First-principles data

At the an optimally tuned hybrid with spin-orbit coupling level, LiSc2TaO6 (Pmn2_1) shows a theoretical electronic band gap of 6.37 eV.

At the r2SCAN meta-GGA level, BaZn2MoN4 (P3_121) shows a formation energy from the elements of -0.58 eV atom⁻¹.